First-principles data

amorphous Al2O3 with 7.2 OH groups/nm², C atom (bonded to 3 H and C; one of 8 alike) of intact adsorbed Hf(NEt2)4, coverage 0.45 per nm² by PBEsol ΔSCF on r²SCAN+rVV10 geometries (remark: not checked against measurements; one small patch, and a learned potential made the glass; the surface is metastable, as it has a lower form; at best metastable, as a reacted form is lower) => core-level C 1s binding-energy shift (relative to C bonded to 3 H and C in gaseous Hf(NEt2)4) -0.90 eV
ZnO(10-10) (wurtzite), hydroxylated, with 3.0 terminal OH/nm², 3.0 bridging OH/nm² and 3.0 H2O/nm², C atom (in CHO2; bonded to H and 2 O) of reacted HCOOH (split into CHO2 (on Zn) and H (on O)), coverage 0.75 per nm² by HSE06 ΔSCF on r²SCAN+rVV10 geometries (remark: not checked against measurements; other products may be lower; less sure, as electrons probably drifted into a level that the hole pulls down) => C 1s binding energy shift vs. gaseous HCOOH (reference C bonded to H and 2 O) -2.39 eV
nitrided SiO2 on the (0001) and (000-1) faces of 4H-SiC, C atom (bonded to 1 H at 1.09 Å and 3 Si at 1.99 to 2.02 Å; 2.9 Å from the defect's centre; 0.9 Å into the amorphous SiO2 from the interface at the Si face (0001) of 4H-SiC) at interstitial H (charge -1; 0.7 Å into the amorphous SiO2 from the interface at the Si face (0001) of 4H-SiC) in a stack by PBEsol ΔSCF on HSE06 geometries (remark: atoms' shifts narrowly missed their lab check; one small model of the interface; includes this model's interface dipole) => C 1s CLS vs. the mean BE inside defect-free 4H-SiC -0.70 eV, initial-state contribution to the C 1s core-level shift relative to the mean line position inside defect-free 4H-SiC -0.69 eV, screening contribution to the C 1s binding-energy shift, referenced to the average peak position inside the 4H-SiC without the defect -0.01 eV
uncovered (100) face of copper, C atom (bonded to H and 2 C, and to Cu of the surface) of intact adsorbed acetylacetone (enol), coverage 0.99 per nm² by r²SCAN ΔSCF on r²SCAN+rVV10 geometries (remark: not checked against measurements) => core-level C 1s binding-energy shift (relative to C bonded to H and 2 C in gaseous Hacac, after adding the adsorbate-free surface's work function) -1.42 eV, initial-state part of the C 1s shift (relative to C bonded to H and 2 C in gaseous Hacac, after adding the adsorbate-free surface's work function) 1.51 eV, final-state (screening) part of the C 1s shift (relative to C bonded to H and 2 C in gaseous Hacac, after adding the adsorbate-free surface's work function) -2.93 eV
OH-terminated m-HfO2(-111) (terminal OH: 2.3 nm⁻², bridging OH: 2.3 nm⁻²), C atom (in C4FeO4; bonded to O and Fe; one of 4 alike) of the adsorbed product of the step Fe(CO)5 → Fe(CO)4* + CO, coverage 0.76 per nm² by r²SCAN ΔSCF on r²SCAN+rVV10 geometries (remark: not checked against measurements; the product may have lower forms; less sure, as electrons probably drifted into a level that the hole pulls down) => core-level C 1s binding-energy shift (relative to C bonded to O and Fe in gaseous Fe(CO)5, a mean over 5 such atoms) -1.79 eV, final-state (screening) part of the C 1s shift (relative to C bonded to O and Fe in gaseous Fe(CO)5, a mean over 5 such atoms) -1.49 eV
hydroxylated anatase TiO2(001) surface (4.7 terminal OH/nm²), C atom (bonded to 3 H and C; 2.1 Å above the adsorbate-free surface's top heavy atom) of intact adsorbed iPrOH, coverage 0.78 per nm² by PBEsol ΔSCF on r²SCAN+rVV10 geometries (remark: not checked against measurements; the real surface's full reconstruction is left out) => core-level C 1s binding-energy shift (relative to C bonded to 3 H and C in gaseous iPrOH, 1.52 Å from its heavy neighbour) -0.14 eV
uncovered (0001) face of ruthenium, C atom (bonded to H and 2 C, and to 2 Ru of the surface) of intact adsorbed (benzene)(1,3-cyclohexadiene)ruthenium, coverage 0.99 per nm² by PBEsol ΔSCF on r²SCAN+rVV10 geometries (remark: not checked against measurements; partly dissociated, with a bond stretched by over 18%) => core-level C 1s binding-energy shift (relative to C bonded to H, 2 C and Ru in gaseous Ru(C6H6)(chd), a mean over 6 such atoms, after adding the adsorbate-free surface's work function) -0.57 eV
α-cristobalite SiO2(101) with 4.9 single silanols per nm², C atom (in C4H13N2Si; bonded to 3 H and N; one of 4 alike) of the adsorbed product of the step O-H* + SiH(NMe2)3 → O-SiH(NMe2)2* + HNMe2, coverage 0.61 per nm² by PBEsol ΔSCF on r²SCAN+rVV10 geometries (remark: not checked against measurements; the product may have lower forms) => C 1s CLS (ref.: C bonded to 3 H and N in SiH(NMe2)3 gas) 0.04 eV
β-Si3N4(0001) with 6.0 F and 6.0 NH per nm², C atom (bonded to 2 H, C and Al; one of 3 alike) of intact adsorbed AlEt3, coverage 0.67 per nm² by PBEsol ΔSCF on r²SCAN+rVV10 geometries (remark: not checked against measurements; at best metastable, as a reacted form is lower) => C 1s CLS (ref. C bonded to 2 H, C and Al in AlEt3 gas) -1.18 eV
bare β-Ga2O3(010), C atom (bonded to 3 H and N; 2.6 Å above the adsorbate-free surface's top heavy atom; one of 5 alike) of intact adsorbed HfCp(NMe2)3, coverage 0.73 per nm² by HSE06 ΔSCF on r²SCAN+rVV10 geometries (remark: not checked against measurements; the surface is metastable, as it has a lower form; partly dissociated, with a bond stretched by over 18%; a bond of the surface opens) => carbon 1s binding energy relative to that of C bonded to 3 H and one N in cyclopentadienyl tris(dimethylamino)hafnium vapour 0.64 eV
AlN(10-10) with one NH2 on each surface Al atom and one H on each surface N atom, C atom (in C6H18HfN3; bonded to 3 H and N; one of 6 alike) of the adsorbed product of the step N-H* + Hf(NMe2)4 → N-Hf(NMe2)3* + HNMe2, coverage 1.08 per nm² by r²SCAN ΔSCF on r²SCAN+rVV10 geometries (remark: not checked against measurements; the product may have lower forms) => core-level C 1s binding-energy shift relative to C bonded to 3 H and N in gaseous Hf(NMe2)4, a mean over 8 such atoms -1.47 eV, ΔEIS(C 1s) relative to C bonded to 3 H and N in gaseous Hf(NMe2)4, averaged over 8 such atoms -0.56 eV, final-state relaxation contribution to the C 1s BE shift with respect to C bonded to 3 H and N in the gas-phase tetrakis(dimethylamido)hafnium molecule, averaged over 8 such atoms -0.91 eV
clean GaN(10-10) slab, C atom (bonded to F and 2 C, and to Ga of the surface; one of 2 alike) of intact adsorbed hexafluorobutadiene, coverage 1.01 per nm² by HSE06 ΔSCF on r²SCAN+rVV10 geometries (remark: not checked against measurements) => carbon 1s core-level binding-energy shift relative to carbon bonded to 2 carbon and F in gaseous C4F6 -3.36 eV